First-principles data

1. C26H18Br2N2Ni (P-1): r2SCAN + SOC SOC-induced valence-band spin splitting 0.00 meV, valence-band spin-splitting constant 0.00 eV Å, spin-splitting energy ΔE (CB) 0.00 meV, spin-splitting parameter α of the conduction band 0.00 eV Å
2. tetragonal ZrTi2Rh (P4/mmm, No. 123): DFT (r2SCAN) second-order elastic constant C11 175 GPa, second-order elastic constant C12 142 GPa, second-order elastic constant C13 101 GPa, second-order elastic constant C33 177 GPa, second-order elastic constant C44 75.3 GPa, second-order elastic constant C66 45.0 GPa
3. Rb2SrOs2O7 (I4/mmm): r2SCAN shifted to the HSE06 gap n(0) 2.52, high-frequency dielectric constant 6.36, optical constant n at 589 nm 2.95, Δn (long-wavelength limit) 0.214, Δn(589 nm) 0.489, optical absorption edge at 1 μm⁻¹ (direct transitions only) 2.46 eV
4. In2TiF6 (P-3m1): r2SCAN+U nearest-neighbour Ti–F distance 1.88 angstrom, nearest-neighbour In–F distance 2.69 angstrom
5. Co5Ir4 (I4/mmm): DFT (r2SCAN) V/N 12.5 Å³/atom
6. La2CoSi (R3m): r2SCAN+rVV10 calculated band gap 0.00 eV
7. monoclinic La2Ni7Al3 (P2/m, No. 10): DFT (r2SCAN) mean Bader charge on lanthanum atoms 1.39 e, mean Bader charge on nickel atoms -0.94 e, mean Bader charge on aluminum atoms 1.26 e
8. rhombohedral Mg2AlVO6 (R3, No. 146): r2SCAN shifted to the HSE06 gap n(0) 2.19, high-frequency dielectric constant 4.78, optical constant n at 589 nm 2.31, Δn (long-wavelength limit) 0.042, Δn(589 nm) 0.050, Abbe number V_d 12
9. monoclinic Ag5GaSn (C2/c, No. 15): DFT (r2SCAN) DOS at E_F with SOC 0.28 per eV per atom
10. monoclinic Co4Ni2Ir3 (C2/m, No. 12): DFT (r2SCAN) Co spin moment magnitude (with SOC) 2.02 μ_B, Ni spin moment magnitude (with SOC) 0.72 μ_B, Ir spin moment magnitude (with SOC) 0.41 μ_B, total spin magnetization with SOC 10.12 μB per formula unit
11. cubic Cu2P (Fm-3m, No. 225): DFT (r2SCAN) colour parameter L* 69, CIELAB a* 52, CIELAB b* 36, CIELAB chroma 63
12. monoclinic Cs2SiH4F2 (C2/m, No. 12): r2SCAN shifted to the HSE06 gap optical absorption edge at 1 μm⁻¹ (direct transitions only) 4.91 eV, calculated absorption edge offset above E_g 0.46 eV, optical absorption edge at 10 μm⁻¹ (direct transitions only) 5.65 eV, direct optical absorption coefficient α at λ = 589 nm 0.00 per μm, ideal solar conversion efficiency of a 0.5 micron thick PV cell without phonon-assisted absorption 0.0 %
13. NiAuZn2 (I4/mmm): DFT (r2SCAN) reflectivity at 450 nm 54 %, reflectivity at 550 nm 48 %, reflectivity at 633 nm 56 %, reflectivity at 650 nm 57 %
14. RbKCoBr4 (P21/m): hybrid DFT (HSE06) calculated lowest direct bandgap 4.30 eV
15. tetragonal La2CuAgAs2O2 (P-4m2, No. 115): DFT (r2SCAN) La 5d PDOS at E_F (states/eV/La atom) 0.13, La 4f PDOS at E_F (states/eV/La atom) 0.056, Cu 3d PDOS at E_F (states/eV/Cu atom) 0.44, Ag 4d PDOS at E_F (states/eV/Ag atom) 0.30, As 4s PDOS at E_F (states/eV/As atom) 0.018, As 4p PDOS at E_F (states/eV/As atom) 1.22
16. rhombohedral CaRh2IrGa4 (R-3m, No. 166): DFT (r2SCAN) nearest-neighbour Rh–Ga distance 2.54 angstrom, nearest-neighbour Ir–Ga distance 2.57 angstrom, nearest-neighbour Ca–Ga distance 3.06 angstrom
17. tetragonal Fe2RhPt (P4/mmm, No. 123): DFT (r2SCAN) mean Bader charge on iron atoms 0.75 e, mean Bader charge on rhodium atoms -0.51 e, mean Bader charge on platinum atoms -1.00 e
18. rhombohedral Ti4Co3 (R-3, No. 148): DFT (r2SCAN) shear modulus μ 74.1 GPa, Young modulus 188 GPa, Poisson's ratio 0.27, density 6.30 g/cm³, bulk modulus B 136 GPa, elastic anisotropy (universal index) 0.02
19. monoclinic ordered CdSiAs0.5P1.5 (C2, No. 5): DFT (r2SCAN) Pugh's ductility index (B/G) 1.96, speed of sound (longitudinal) 5.59 km/s, transverse sound velocity 3.08 km/s, v_m 3.43 km/s, T_Debye 365 K, minimum lattice thermal conductivity κ_min 0.84 W/(m·K)
20. monoclinic PbGdAgTe3 (P2_1/m, No. 11): r2SCAN+rVV10 average atomic basin volume of silver from Bader analysis 20.8 Å3, average atomic basin volume of lead from Bader analysis 27.0 Å3, average atomic basin volume of gadolinium from Bader analysis 18.6 Å3, average atomic basin volume of tellurium from Bader analysis 39.9 Å3
21. triclinic NiP2O7 (P-1, No. 2): r2SCAN+U shifted to the HSE06 gap n(0) 2.27, high-frequency dielectric constant 5.15, optical constant n at 589 nm 1.61, Δn (long-wavelength limit) 0.988, Δn(589 nm) 0.391, optical absorption edge at 1 μm⁻¹ (direct transitions only) 1.14 eV
22. orthorhombic Ag2ZnI4 (silver tetraiodozincate) (Pmn2_1, No. 31): r2SCAN+rVV10 4d-projected electron count per Ag site in the occupied bands 9.9, Ag 4d-band center vs. VBM (occupied states) -2.85 eV, 3d-projected electron count per Zn site in the occupied bands 10, Zn 3d-band center vs. VBM (occupied states) -6.67 eV, 5p-projected electron count per I site in the occupied bands 5.5, I 5p-band center vs. VBM (occupied states) -2.22 eV
23. monoclinic Y3ScS6 (P2_1/m, No. 11): DFT (r2SCAN) electronic band gap at the r2SCAN level without SOC 1.33 eV
24. MgMnFeO4 (P4122): r2SCAN+U in-plane (ab) hole effective mass 12 m0, hole eff. mass (c direction) 7.4 m0
25. rhombohedral Na2SrSnS4 (R3c, No. 161): r2SCAN + SOC SOC-induced valence-band spin splitting 0.00 meV, spin-splitting energy ΔE (CB) 0.00 meV
26. tetragonal MgZr2Rh5B2 (P4/mbm, No. 127): DFT (r2SCAN) zz component of the Mg electric-field-gradient tensor in its principal axis system 0.34 ×10²¹ V/m², η of the EFG at Mg 0.00, Mg quadrupolar coupling magnitude 1.63 MHz, position of the highest-frequency peak in the magnesium NQR spectrum 0.488 MHz, zz component of the Zr electric-field-gradient tensor in its principal axis system -3.27 ×10²¹ V/m², η of the EFG at Zr 0.76
27. monoclinic Sr3Pd4Sn7 (C2/m, No. 12): DFT (r2SCAN) V/N 24.1 Å³/atom
28. monoclinic RbSrCdCl5 (C2/c, No. 15): r2SCAN+rVV10 V/N 32.9 Å³/atom
29. tetragonal FeRh12Pt3 (P4/mmm, No. 123): DFT (r2SCAN) total magnetic moment per atom 0.20 μ_B/atom
30. orthorhombic ordered Mg0.5Cd0.5O (Pmmn, No. 59): DFT (r2SCAN) m_e*[001] 0.24 m0, m_e* along b 0.27 m0, effective electron mass in the a direction 0.30 m0
31. orthorhombic AuScSnS3 (Cmcm, No. 63): DFT (r2SCAN) E_hull 39 meV per atom, cohesive energy 4.34 eV atom⁻¹, density 5.64 g/cm³, DFT+SOC formation energy -1.074 eV atom⁻¹
32. Hf4RhCu3 (Pmmm): DFT (r2SCAN) density of states at the Fermi energy 0.84 per eV per atom